At the PBEsol+D3(BJ) level, a substitutional Te impurity at the Sb site (Te_Sb) in trigonal BaMg2SbBi [P3m1, no. 156] (1 out of 9) (remark: doubtful: it includes the strain energy of another functional's geometry) shows a ΔE_sub of -0.34 eV. At the PBEsol level, Y substituting for Sr in SrCaHgP2 [Cmc21] (1 in 6) shows a ΔE_sub of 0.60 eV. According to r²SCAN, Zn substituting for Au in PdAuAg6 [P-6m2] (1 in 6) has a ΔE_sub of 0.14 eV. At the SCAN level, Pb substituting for Sn in AgInSnTe4 [I-4] (1 in 5) (remark: doubtful: it includes the strain energy of another functional's geometry) shows a ΔE_sub of 0.37 eV. At the N12 level, a substitutional Cl impurity at the O site (Cl_O) in ilmenite TiNiO3 (1 out of 24) (remark: not the ground state; doubtful: it includes the strain energy of another functional's geometry) shows a ΔE_sub of 2.88 eV. At the SevenNet-l3i5 (machine-learned potential) level, a substitutional Ca impurity at the Mg site (Ca_Mg) (next to 1 Bi, 1 In and 10 Mg) in hexagonal BiInMg14 [P-6m2, no. 187] (1 out of 42) shows a ΔE_sub of -0.33 eV. At the PBEsol level, a substitutional As impurity at the Si site (As_Si) in tetragonal RhCaSi [P4/nmm, no. 129] (1 out of 8) shows a ΔE_sub of -0.04 eV. According to PET-MAD-S 1.6 (machine-learned potential), Bi substituting for Y (next to 6 Se) in Y4Se3S [Pm-3m] (1 in 16) has a ΔE_sub of 3.98 eV. According to r²SCAN, a substitutional Zn impurity at the Pd site (Zn_Pd) in trigonal PdRh2 [P-3m1, no. 164] (1 out of 9) has a ΔE_sub of -1.21 eV. At the r2SCAN+rVV10 level, Pb substituting for Sn in PdAu6Sn [P-6m2] (1 in 6) shows a ΔE_sub of 0.45 eV. According to PET-OMAD-S (machine-learned potential), a substitutional Al impurity at the Zn site (Al_Zn) (5-fold site) in tetragonal SnZn3Pt4Ca2 [P-4m2, no. 115] (1 out of 12) has a ΔE_sub of -1.13 eV. According to PET-OMat-S (machine-learned potential), a substitutional Lu impurity at the Hf site (Lu_Hf) (site 2 of 3) in monoclinic ordered Hf0.75Ti0.25S2 [P2, no. 3] (1 out of 6) has a ΔE_sub of -0.11 eV.